At the binary-encounter-Bethe (BEB) theory on G0W0 levels//ωB97X-D3(BJ) level, gaseous TeH(SMe) (name: hydrido(methanethiolato)tellurium) (remark: not checked against measurements) shows an electron energy at the peak of the ionization cross section of 58 eV.
According to rev-vdW-DF2, the band of the rock of CH3 bonded to C (mixed with the rock of CH2 bonded to C and N; the lower in wavenumber of 2 such; one mode per cell) at the reacting site after the step O-H* + Hf(NEtMe)4 → O-Hf(NEtMe)3* + HNEtMe on OH/H-terminated Ge(100)-(2×1) (one of each per dimer, all OH on the same side of the dimer row) (1.3 nm² supercell) (remark: not checked against measurements; the product may have lower forms) has an infrared intensity (per cell, field normal to the surface) of 0.0 km/mol.
At the HISS level, interstitial O near the interface of SiO2 on Si0.75Ge0.25(001) strained to Si (0.9 Å into the Si0.75Ge0.25 from interface 2, bonded to 2 Si at charge 0) (remark: one site in one model; shallow levels aren't counted; the defect moves or rebonds away from this site) shows a stable charge across the gap of Si0.75Ge0.25 of 0.00 e.
According to r2SCAN meta-GGA, a freestanding (101̄0) thin film (t = 1.8 nm) of Al₃Ni₂ (space group P3̄m1) (16-atomic-layer slab, Al termination on both surfaces, 300 K, current ∥ [12̄10], atomic-sphere projection) has a share of the ballistic conductance (layer 1 from the top, Al) of 1.3 %, a share of the ballistic conductance (layer 2 from the top, Al/Ni) of 7.4 %, a share of the ballistic conductance (layer 3 from the top, Al/Ni) of 8.9 %, a share of the ballistic conductance (layer 4 from the top, Al) of 0.8 %, a share of the ballistic conductance (layer 5 from the top, Al/Ni) of 10.2 % and a share of the ballistic conductance (layer 6 from the top, Al/Ni) of 10.5 %.